DFT results

sodium tetrafluorobromate(III) (space group I4/mcm) was studied in r2SCAN shifted to the HSE06 gap, where its energy at which direct absorption first reaches 1 per micrometre equals 6.11 eV, its computed blueshift of the absorption onset from the bandgap equals 1.25 eV, its energy at which direct absorption first reaches 10 per micrometre equals 6.33 eV, its direct absorption coefficient at 589 nm equals 0.00 per μm and its ideal solar cell efficiency η (thickness L = 0.5 μm, direct absorption) equals 0.0 %.
Rb2Co(SeO4)2·6H2O (space group P21/c) was studied in r2SCAN+U shifted to the HSE06 gap, where its energy at which direct absorption first reaches 1 per micrometre equals 6.09 eV, its computed blueshift of the absorption onset from the bandgap equals 1.44 eV, its energy at which direct absorption first reaches 10 per micrometre equals 6.96 eV, its direct absorption coefficient at 589 nm equals 0.00 per μm and its ideal solar cell efficiency η (thickness L = 0.5 μm, direct absorption) equals 0.0 %.
Cu4ZrS4 (space group I-42m) was studied in r2SCAN shifted to the HSE06 gap, where its energy at which direct absorption first reaches 1 per micrometre equals 2.93 eV, its computed blueshift of the absorption onset from the bandgap equals 0.11 eV, its energy at which direct absorption first reaches 10 per micrometre equals 3.27 eV, its direct absorption coefficient at 589 nm equals 0.00 per μm and its ideal solar cell efficiency η (thickness L = 0.5 μm, direct absorption) equals 5.1 %.
Ba2SnS4 (space group Ama2) was studied in r2SCAN+rVV10 shifted to the HSE06 gap, where its energy at which direct absorption first reaches 1 per micrometre equals 3.61 eV, its computed blueshift of the absorption onset from the bandgap equals 0.05 eV, its energy at which direct absorption first reaches 10 per micrometre equals 3.85 eV, its direct absorption coefficient at 589 nm equals 0.00 per μm and its ideal solar cell efficiency η (thickness L = 0.5 μm, direct absorption) equals 0.9 %.
Within r2SCAN shifted to the HSE06 gap, cotunnite-type CaH2 (space group Pnma) is found to have an energy at which direct absorption first reaches 1 per micrometre of 4.87 eV, a computed blueshift of the absorption onset from the bandgap of 0.82 eV, an energy at which direct absorption first reaches 10 per micrometre of 4.90 eV, a direct absorption coefficient at 589 nm of 0.00 per μm and an ideal solar cell efficiency η (thickness L = 0.5 μm, direct absorption) of 0.0 %.
Within r2SCAN shifted to the HSE06 gap, LiSGaF (LiSrGaF6) (space group P-31c) is found to have an energy at which direct absorption first reaches 1 per micrometre of 9.11 eV, a computed blueshift of the absorption onset from the bandgap of 0.16 eV, an energy at which direct absorption first reaches 10 per micrometre of 9.53 eV, a direct absorption coefficient at 589 nm of 0.00 per μm and an ideal solar cell efficiency η (thickness L = 0.5 μm, direct absorption) of 0.0 %.
Within r2SCAN+rVV10 shifted to the HSE06 gap, CrH16C8O2Br2 (space group P-1) is found to have an energy at which direct absorption first reaches 1 per micrometre of 3.49 eV, a computed blueshift of the absorption onset from the bandgap of 0.02 eV, an energy at which direct absorption first reaches 10 per micrometre of 6.28 eV, a direct absorption coefficient at 589 nm of 0.00 per μm and an ideal solar cell efficiency η (thickness L = 0.5 μm, direct absorption) of 0.8 %.
K2CuSbCl6 (space group P1) was studied in r2SCAN+rVV10 shifted to the HSE06 gap, where its energy at which direct absorption first reaches 1 per micrometre equals 3.21 eV, its computed blueshift of the absorption onset from the bandgap equals 0.15 eV, its energy at which direct absorption first reaches 10 per micrometre equals 3.29 eV, its direct absorption coefficient at 589 nm equals 0.00 per μm and its ideal solar cell efficiency η (thickness L = 0.5 μm, direct absorption) equals 2.6 %.
Rb3(B12H12)At (space group R-3m) was studied in r2SCAN shifted to the HSE06 gap with spin–orbit coupling, where its energy at which direct absorption first reaches 1 per micrometre equals 4.64 eV, its computed blueshift of the absorption onset from the bandgap equals 0.09 eV, its energy at which direct absorption first reaches 10 per micrometre equals 5.69 eV, its direct absorption coefficient at 589 nm equals 0.00 per μm and its ideal solar cell efficiency η (thickness L = 0.5 μm, direct absorption) equals 0.0 %.
Within r2SCAN shifted to the HSE06 gap, BaGe(SO4)2 (space group R-3m) is found to have an energy at which direct absorption first reaches 1 per micrometre of 5.42 eV, a computed blueshift of the absorption onset from the bandgap of 0.20 eV, an energy at which direct absorption first reaches 10 per micrometre of 5.42 eV, a direct absorption coefficient at 589 nm of 0.00 per μm and an ideal solar cell efficiency η (thickness L = 0.5 μm, direct absorption) of 0.0 %.
K3Y2BiS6 (space group C2/m) was studied in r2SCAN shifted to the HSE06 gap with spin–orbit coupling, where its energy at which direct absorption first reaches 1 per micrometre equals 3.25 eV, its computed blueshift of the absorption onset from the bandgap equals 0.03 eV, its energy at which direct absorption first reaches 10 per micrometre equals 3.25 eV, its direct absorption coefficient at 589 nm equals 0.00 per μm and its ideal solar cell efficiency η (thickness L = 0.5 μm, direct absorption) equals 2.5 %.
Na2BO2(OH) (space group Pnma) was studied in r2SCAN shifted to the HSE06 gap, where its energy at which direct absorption first reaches 1 per micrometre equals 6.42 eV, its computed blueshift of the absorption onset from the bandgap equals 0.69 eV, its energy at which direct absorption first reaches 10 per micrometre equals 7.61 eV, its direct absorption coefficient at 589 nm equals 0.00 per μm and its ideal solar cell efficiency η (thickness L = 0.5 μm, direct absorption) equals 0.0 %.
Within r2SCAN shifted to the HSE06 gap, Na3LiSn2O6 (space group C2/m) is found to have an energy at which direct absorption first reaches 1 per micrometre of 4.72 eV, a computed blueshift of the absorption onset from the bandgap of 0.22 eV, an energy at which direct absorption first reaches 10 per micrometre of 5.21 eV, a direct absorption coefficient at 589 nm of 0.00 per μm and an ideal solar cell efficiency η (thickness L = 0.5 μm, direct absorption) of 0.0 %.
M-type gadolinium orthotantalate was studied in r2SCAN shifted to the HSE06 gap, where its energy at which direct absorption first reaches 1 per micrometre equals 5.98 eV, its computed blueshift of the absorption onset from the bandgap equals 0.25 eV, its energy at which direct absorption first reaches 10 per micrometre equals 6.17 eV, its direct absorption coefficient at 589 nm equals 0.00 per μm and its ideal solar cell efficiency η (thickness L = 0.5 μm, direct absorption) equals 0.0 %.
Within r2SCAN shifted to the HSE06 gap, silicon dioxide (space group P2/c) is found to have an energy at which direct absorption first reaches 1 per micrometre of 9.09 eV, a computed blueshift of the absorption onset from the bandgap of 1.59 eV, an energy at which direct absorption first reaches 10 per micrometre of 9.51 eV, a direct absorption coefficient at 589 nm of 0.00 per μm and an ideal solar cell efficiency η (thickness L = 0.5 μm, direct absorption) of 0.0 %.
Within r2SCAN shifted to the HSE06 gap, K2Be2SnF8 (space group R-3m) is found to have an energy at which direct absorption first reaches 1 per micrometre of 6.03 eV, a computed blueshift of the absorption onset from the bandgap of 0.09 eV, an energy at which direct absorption first reaches 10 per micrometre of 6.05 eV, a direct absorption coefficient at 589 nm of 0.00 per μm and an ideal solar cell efficiency η (thickness L = 0.5 μm, direct absorption) of 0.0 %.